Calculated properties

Formula	Space group	System	Theory	Remark	Result
Hf(NMe2)4 adsorbed on bare GaN(10-10)	-	0.55 intact molecules per nm²	HSE06-D3//r2SCAN+rVV10	not checked against measurements	E_ads (negative for stable adsorption) -4.99 eV
gaseous Ir(NO)	-	name: nitrosyliridium	ωB97M-V//ωB97X-D3(BJ)	-	excess-electron orbital RMS radius (optimised anion) 2.0 Å
In-Zn-O in the amorphous phase (In:Zn at. ratio 1:3)	-	O atom (bonded to 4 Zn at 1.86 to 2.08 Å), quenched structure 1, no defects	HSE06 on r2SCAN geometries	such values missed their lab check; a learned potential made the glass	¹⁷O C_Q 2.75 MHz
β-N₄Si₃	-	Cr atom occupying a Si lattice site, charge -2, spin 2, about Cs symmetry, nucleus: Si with 4 N at 1.66 to 1.75 Å, 3.01 Å from the atom with the most spin, mean of 2 alike	DD-PBE0 on HSE06 geometries	the isotropic part lacks core polarization	isotropic part of the ²⁹Si hyperfine tensor -7.07 MHz; b(²⁹Si) (A∥ = a + 2b) -0.60 MHz
amorphous SiO2 with 4.1 OH per nm²	-	reaction O-H* + HfCp(NMe2)3 → O-Hf(C5H5)(NMe2)2* + HNMe2 (HfCp(NMe2)3 = (cyclopentadienyl)tris(dimethylamido)hafnium) at a full inhibitor layer of butanoic acid (bound by nPrCOOH + OH* → C4H7O2* + H2O; 3.4 per nm²), 1.45 nm² cell, gas at 10 Pa	transition-state theory on HSE06-D3(BJ)//r2SCAN+rVV10	not checked against measurements; from a constrained structure, not a true saddle; one patch of a glass that a learned potential made; the slab has a lower form; with estimated vibrations	Arrhenius activation energy E_a with the adsorbed state as initial state, T = 250 °C 1.44 eV; log10 of the first-order rate constant for reaction of the adsorbed species, in s⁻¹, at 250 °C -3.6; log10 γ (γ = reaction probability per collision) at 250 °C -15.2
gaseous MoMeCl3⁻	-	quartet, anion of: trichloro(methyl)molybdenum	ωB97X-D3(BJ)	-	distance between Mo and C 2.103 Å; min. Mo-Cl distance (centre to ligand) 2.323 Å; center-to-ligand d_max(Mo–Cl) 2.393 Å; min ∠C-Mo-Cl 96 °; widest C–Mo–Cl angle 110 °; minimum bond angle θ(Cl–Mo–Cl) 102 °
cubic Y2O3	Ia-3	Ce on Y's site, on the 8a site with 6 O neighbours at a mean 2.28 Å	DFT-HSE06	not checked against measurements	zero-phonon line for hole capture in charge state 0 3.11 eV; lattice reorganization energy λ (h⁺ capture, initial q = 0) 1.18 eV; avg. phonon energy (h⁺ capture at q = 0) 65 meV; lower bound on the Huang–Rhys factor S for hole capture in charge state 0 18.1; classical barrier for nonradiative hole capture in charge state 0 0.79 eV; free-to-bound emission peak (radiative hole capture, initial q = 0) 1.93 eV
the gas-phase ion-pair formation e⁻ + WCl4Br → WCl4⁺ + Br⁻ + e⁻	-	-	PBE0-D3(BJ)//ωB97X-D3(BJ)	not checked against measurements	thermochemical threshold E_th(0 K) 7.01 eV
H dissociation step SiHOC(CH₃)(CHC(CH₃)(O))(ad) → SiOC(CH₃)(CHC(CH₃)(O))(ad) + H(ad) on the Si-terminated RhSi(011) slab (MnP-type bulk cell with b < a < c)	-	-	harmonic transition-state theory on r2SCAN+rVV10//rev-vdW-DF2	the same calculation in rev-vdW-DF2 missed its lab check on barriers	lg(k_fwd/s⁻¹) at 200 °C 3.9; lg(k_fwd/s⁻¹) at 300 °C 5.6; lg(k_fwd/s⁻¹) at 400 °C 6.8; base-10 logarithm of the per-site reverse rate constant in s⁻¹ at 300 °C and unit coverages 10.4
the aqueous cleavage of the Ga-O bond of Ga(OH)2(H2O)-OSn(OH)3 (a cluster model of an oxide of In, Ga, Zn or Sn, such as IGZO or ITO) by oxalic acid	-	3 further explicit waters, etchant at 1 mol/L, a path on which the metal first binds the new group	PBE0-D3(BJ)/SMD//B3LYP-D4	this method missed its lab check; includes the metal's uptake of water; the metal may hold too few waters; forms with a further bridge, which can be much lower, were left out	Gibbs free energy change from the separated reactants to the product complex at 25 °C -89.2 kJ mol⁻¹
Hf–O bond cleavage in Hf(OH)₃-OHf(OH)₃ (a cluster model of HfO₂) by H₂SO₄ in aqueous solution	-	3 additional explicit water molecules, 1 M preassociated etchant, incoming ligand binds to the metal first	LC-ωPBE-D3(BJ)/SMD//B3LYP-D4	this method missed its lab check; includes the metal's uptake of water; the metal may hold too few waters; forms with a further bridge, which can be much lower, were left out	Gibbs free energy of the reactant complex relative to the separated reactants at 25 °C -141.8 kJ mol⁻¹; Gibbs free energy of the first transition state (Hf-O bond formation) relative to the separated reactants at 25 °C -119.0 kJ mol⁻¹; G_rel of the 1st intermediate (intact bond, new metal-bound group other than H2O, T = 25 °C, referenced to separated reactants) -181.2 kJ mol⁻¹; ΔG of the second intermediate vs. separated reactants (bond intact, new ligand other than H2O on the metal, 25 °C) -130.5 kJ mol⁻¹; relative Gibbs energy of TS3 (Hf-O scission, 25 °C, separated reactants = 0) -123.1 kJ mol⁻¹; Gibbs free energy change from the separated reactants to the product complex at 25 °C -161.1 kJ mol⁻¹
a-InGaZnO (In:Ga:Zn = 3:1:1)	-	O atom (bonded to 2 In and 1 Ga; 2.47 Å from the defect) at interstitial H (charge +1; as a hydroxyl; nearest metals Ga at 2.6 Å, In at 2.6 Å, In at 2.6 Å, In at 3.0 Å and Zn at 3.2 Å)	HSE06 on r2SCAN geometries	such values missed their lab check; a learned potential made the glass	¹⁷O C_Q 4.61 MHz